First-principles data

a-InGaZnO4 obtained at a quenching rate of 3 K ps⁻¹, O atom (bonded to 2 In and 1 Ga; 3.29 Å from the defect) at interstitial H (charge -1; as a hydroxyl; nearest metals Ga at 2.4 Å, Ga at 2.4 Å, In at 2.6 Å, In at 2.7 Å and In at 2.9 Å) | LAK on r²SCAN geometries (remark: such values missed their lab check; a learned potential made the glass; metals trap two of the electrons, and in HSE06 such forms are almost never as stable as charge +1) | ¹⁷O QCC (C_Q) 5.16 MHz